Q: What does mTASK give for the (10-11) surface of trigonal CaBe2P2 [P-3m1, trigonal] (thickness t = 8.7 Å)?
A: The calculated energy gap is 2.01 eV.

Q: What does r2SCAN give for Sr4Ag [Pm-3m]?
A: The N(E) within ~0.4 eV of EF is 1.014 states/eV per atom.

Q: What does PBEsol give for a neutral V(As) center (site 1 of 2) in triclinic TaNb5As2P4 [P1, triclinic] (48-site supercell, all Δμ = 0 relative to the elemental phases)?
A: The E_form is 4.01 eV.

Task: estimate the AM05 result for the (110) surface of tetragonal CoPt2Pd2 [I4/mmm, tetragonal] (thickness t = 7.6 Å).
Answer: N(E) within ~0.2 eV of EF 1.328 states/eV per atom, spin polarization near the Fermi level -27.99 % and maximum local spin moment 2.065 μ_B

Task: estimate the HSE06 result for the (001) surface of monoclinic cadmium diarsenide [P21/c, monoclinic] (thickness t = 4.1 Å).
Answer: E_vac − E_VBM 5.45 eV

Task: estimate the HSE06 result for orthorhombic Cu21SiGe2 [Immm, orthorhombic].
Answer: calculated energy gap 0.00 eV

Q: What does r²SCAN+rVV10 give for the (11-20) surface of trigonal MnPbTeO6 [P312, trigonal] (thickness t = 10.2 Å) (remark: not the ground state)?
A: The maximum local spin moment is 2.587 μ_B.

Q: What does PBEsol give for a (001)-oriented slab of CaMgF4 (about 8 Å thick, orientation given in the ordered crystal's axes, with hydrogen in place of the outermost fluorine)?
A: The E_vac − E_VBM is 5.53 eV.

Task: estimate the optPBE-vdW result for a neutral Sc(Zn) center in cubic Sc3ZnO [Pm-3m, cubic] (40-atom supercell).
Answer: N(E) within ~0.4 eV of EF 0.692 states/eV per atom

Task: estimate the rMGGAC result for a Se(Br) center (next to 2 K and 2 Sr) in orthorhombic KSrBr3 [Cmcm, orthorhombic] (1 of 18 replaced).
Answer: total spin magnetic moment of the cell 1 μ_B and maximum local spin moment 0.529 μ_B

Task: estimate the LDA result for the (110) surface of monoclinic Ti6C5 [C2/m, monoclinic] (thickness t = 13.1 Å).
Answer: E_vac − EF 3.00 eV

Q: What does r2SCAN give for the (110) surface of tetragonal TiVZn4 [P4/mmm, tetragonal] (thickness t = 5.8 Å) (remark: doubtful: the cells may be in different spin or electronic states, so their differences needn't come from the stated change)?
A: The surface formation energy is 1.72 J/m^2.

Task: estimate the LDA result for Bi4Si3O12 [I-43d] (remark: doubtful: it includes the strain energy of another functional's geometry).
Answer: E_form -2.29 eV/atom

Q: What does TM give for orthorhombic W2Au10ZnPd3 [Amm2, orthorhombic]?
A: The N(E) within ~0.4 eV of EF is 0.669 states/eV per atom.

Q: What does vdW-DF3-opt2 give for an O(N) center (site 3 of 6) in tetragonal Ta3Nb4CN6 [I4mm, tetragonal] (16.7% O substitution)?
A: The N(E) within ~0.4 eV of EF is 0.417 states/eV per atom.

Q: What does LDA give for a neutral V(Se) center in monoclinic SnZnSeTe [Cm, monoclinic] (36-site supercell, all Δμ = 0 relative to the elemental phases) (remark: doubtful: it includes the strain energy of another functional's geometry)?
A: The E_form is 1.91 eV.

Q: What does PBEsol give for Y substituting for Sc (6-fold site) in Sc8C3NS3 [R-3m] (1 in 16)?
A: The N(E) within ~0.4 eV of EF is 0.355 states/eV per atom.

Task: estimate the HSE12s+SOC result for the (11-20) surface of rhombohedral OsTlO3 [R-3, rhombohedral] (thickness t = 10.7 Å) (remark: doubtful: it includes the strain energy of another functional's geometry).
Answer: surface formation energy 0.30 J/m^2

Task: estimate the TPSS result for the (11-20) surface of NaF3 [R-3m] (7.4 Å film).
Answer: E_vac − E_CBM 5.60 eV

Q: What does r2SCAN give for the (11-20) surface of Ca2RhAl [R3m] (8.4 Å film) (remark: doubtful)?
A: The N(E) within ~0.2 eV of EF is 0.622 states/eV per atom.

Q: What does r²SCAN+SOC give for monoclinic CdZn3S3Se [Cm, monoclinic]?
A: The hole effective mass mh* harmonically averaged over directions is 0.421 m_e.

Q: What does TM give for an atomically thin sheet of monoclinic ZrSnS4 [Cm, monoclinic] (layer count 1)?
A: The E_vac − E_CBM is 6.13 eV.

Q: What does PBEsol give for the (10-10) surface of NiAs-type cobalt(II) sulfide (thickness t = 5.7 Å)?
A: The N(E) within ~0.2 eV of EF is 0.972 states/eV per atom.

Task: estimate the vdW-DF result for a Sn(Bi) center in tetragonal Sr4PBiO [I4mm, tetragonal] (1 of 5 replaced) (remark: doubtful).
Answer: substitutional energy 1.38 eV

Q: What does r2SCAN give for the (11-20) surface of trigonal YPd2ZnGa2 [P-3m1, trigonal] (thickness t = 4.3 Å)?
A: The calculated energy gap is 0.00 eV.

Q: What does PBEsol give for a neutral V(Ti) center (17-fold site) in hexagonal Ti5Si3N [P63/mcm, hexagonal] (36-site supercell, all Δμ = 0 relative to the elemental phases)?
A: The E_form is 4.57 eV.

Task: estimate the DD-RSH-CAM result for a neutral V(Au) center in monoclinic CsAuCdSe2 [C2/m, monoclinic] (30-atom supercell).
Answer: calculated gap between the highest occupied and lowest unoccupied levels 0.000 eV and maximum local spin moment 0.295 μ_B

Task: estimate the r²SCAN+SOC result for a neutral H(i) center in rhombohedral Ti3Hf2C2N3 [R-3m, rhombohedral] (40-site supercell, all Δμ = 0 relative to the elemental phases) (remark: doubtful: it includes the strain energy of another functional's geometry).
Answer: E_form 1.64 eV

Q: What does TASK give for the (010) surface of Tl3Cd2I7 [Pbam] (22.1 Å film)?
A: The E_vac − E_VBM is 6.02 eV.

Task: estimate the r2SCAN result for tetragonal SiGe [P4122, tetragonal].
Answer: a-axis lattice constant 5.550 Å and unit cell dimension c 5.547 Å

Q: What does PBEsol give for rhombohedral MgCrO3 [R-3, rhombohedral]?
A: The calculated energy gap is 0.00 eV.

Q: What does HSE06 give for a neutral V(Mo) center (site 2 of 2) in hexagonal Mo2Ir3Rh3 [P-6m2, hexagonal] (24-site supercell, all Δμ = 0 relative to the elemental phases) (remark: doubtful: it includes the strain energy of another functional's geometry)?
A: The E_form is 2.67 eV.